First-principles data

Task: estimate the BEEF-vdW on rescaled rev-vdW-DF2 geometries result for W in place of one Mo atom 2.3 Å below the Mo/Si-terminated tetragonal MoSi2(110) surface (remark: the same calculation in rev-vdW-DF2 missed its lab check on pure metals).
Answer: reaction energy ΔE for host + W(s) → W-substituted host + Mo(s) 0.47 eV and segregation energy relative to the equivalent site 4.6 Å below the surface (negative if this site is favored) 0.02 eV